At the LDA level, Zr2PtCo3Ge4 (P-4m2) shows a density of states within about 0.4 eV of the Fermi level of 0.575 states/eV per atom.

According to MS-B86bl, monoclinic RuOsN4 (P2/m, No. 10) (1 + 1 superlattice) has a density of states within about 0.4 eV of the Fermi level of 0.390 states/eV per atom.

At the rSCAN level, monoclinic SnZrS2TeSe (Pc, No. 7) (2 + 2 superlattice) shows a density of states within about 0.4 eV of the Fermi level of 0.176 states/eV per atom.

According to r2SCAN, Rh2AlIn (P-3m1) (3 + 3 superlattice) has a density of states within about 0.4 eV of the Fermi level of 0.398 states/eV per atom.

At the HSE06 level, rhombohedral Sn2Nb3Hf3 (R32, No. 155) (1 + 1 superlattice) shows a density of states within about 0.4 eV of the Fermi level of 0.895 states/eV per atom.

According to r2SCAN, trigonal Rh2HfAsP (P3m1, No. 156) (3 + 3 superlattice) has a density of states within about 0.4 eV of the Fermi level of 0.472 states/eV per atom.

According to PBEsol, Rb2TiCl5 (P4/mmm) has a density of states within about 0.4 eV of the Fermi level of 0.361 states/eV per atom, a spin polarisation near the Fermi level of 93.38 % and a largest spin moment on one atom of 0.733 μB.

According to r2SCAN, triclinic Zn2SnPbPBi2Sb (P1, No. 1) (1 + 1 superlattice) has a density of states within about 0.4 eV of the Fermi level of 0.128 states/eV per atom.

According to r2SCAN-L, ZrTiTa2V4Ge4 (Pmm2) (1 + 1 superlattice) has a density of states within about 0.4 eV of the Fermi level of 0.506 states/eV per atom.

According to r2SCAN+D4, orthorhombic Cu3AsSe2S2 (Cmm2, No. 35) (1 + 1 superlattice) has a density of states within about 0.4 eV of the Fermi level of 0.401 states/eV per atom.

At the LDA level, tetragonal Ga2NiCo (P4/mmm, No. 123) (1 + 1 superlattice) shows a density of states within about 0.4 eV of the Fermi level of 0.496 states/eV per atom.

Measurements on MnNi3 (Pm-3m) find an ordered moment of 3.18 μB (powder, for Mn, ordered, W = 0.905, neutron diffraction). According to optPBE-vdW, Cu3Au-type MnNi3 has a density of states within about 0.4 eV of the Fermi level of 1.117 states/eV per atom, a spin polarisation near the Fermi level of 18.48 % and a largest spin moment on one atom of 3.070 μB.

According to PBEsol, rhombohedral TaScN2 (R3m, No. 160) has a density of states within about 0.4 eV of the Fermi level of 0.101 states/eV per atom.

At the optB88-vdW level, tetragonal IrHf (P4/mmm, No. 123) shows a density of states within about 0.4 eV of the Fermi level of 0.768 states/eV per atom.

At the r2SCAN level, hexagonal Ti4GeB2P (P-6m2, No. 187) shows a density of states within about 0.4 eV of the Fermi level of 0.427 states/eV per atom.

At the HISS level, tetragonal TlHfSc2 (P4/mmm, No. 123) shows a density of states within about 0.4 eV of the Fermi level of 0.750 states/eV per atom.

According to PBEsol+SOC, TaNbGa (I4mm) has a density of states within about 0.4 eV of the Fermi level of 0.841 states/eV per atom.

According to r2SCAN, tetragonal ordered TiTaGe0.5Si0.5 (P4mm, No. 99) has a density of states within about 0.4 eV of the Fermi level of 0.577 states/eV per atom.

According to r2SCAN, B2 CuPd (Pm-3m, No. 221) has a density of states within about 0.4 eV of the Fermi level of 1.058 states/eV per atom.

At the PBEsol level, monoclinic Ga4Au2ReFe (P2/m, No. 10) (2 + 2 superlattice) shows a density of states within about 0.4 eV of the Fermi level of 0.585 states/eV per atom, a spin polarisation near the Fermi level of -23.73 % and a largest spin moment on one atom of 1.494 μB.

At the SG4 level, tetragonal Mo4Ta (I4/m, No. 87) shows a density of states within about 0.4 eV of the Fermi level of 0.506 states/eV per atom.

According to r2SCAN, tetragonal GaIr2W (P4/mmm, No. 123) has a density of states within about 0.4 eV of the Fermi level of 0.348 states/eV per atom.

According to PBEsol, triclinic AlNi2SiGe2 (P1, No. 1) has a density of states within about 0.4 eV of the Fermi level of 0.249 states/eV per atom.

At the PBEsol level, tetragonal InCuTb2C (P4/mmm, No. 123) shows a density of states within about 0.4 eV of the Fermi level of 2.990 states/eV per atom, a spin polarisation near the Fermi level of -77.06 % and a largest spin moment on one atom of 5.918 μB.

According to LDA, monoclinic ordered Ba0.5Sr0.5O4 (P2/m, No. 10) (2 + 2 superlattice) (remark: doubtful: the cells may differ in a second way, such as a distortion that only some of them made, so their differences needn't come from the stated change) has a density of states within about 0.4 eV of the Fermi level of 0.736 states/eV per atom.

According to PBEsol, hexagonal AuSrSi (P-6m2, No. 187) has a density of states within about 0.4 eV of the Fermi level of 0.546 states/eV per atom.

According to vdW-DF2, orthorhombic FeMn (Cmcm, No. 63) has a density of states within about 0.4 eV of the Fermi level of 1.395 states/eV per atom.

According to TASK, cubic MgCa3C (Pm-3m, No. 221) has a density of states within about 0.4 eV of the Fermi level of 0.850 states/eV per atom.

According to rev-vdW-DF2, trigonal MoTiSe2Te2 (P3m1, No. 156) has a density of states within about 0.4 eV of the Fermi level of 0.510 states/eV per atom.

According to HSE06, hexagonal ordered AlSb0.5As0.5 (P-6m2, No. 187) (1 + 1 superlattice) has a density of states within about 0.4 eV of the Fermi level of 0.288 states/eV per atom.

At the TASK level, tetragonal Au2Cd4Pd (P-4m2, No. 115) shows a density of states within about 0.4 eV of the Fermi level of 0.294 states/eV per atom.

According to MS0, CdSbP (R3m) has a density of states within about 0.4 eV of the Fermi level of 0.336 states/eV per atom.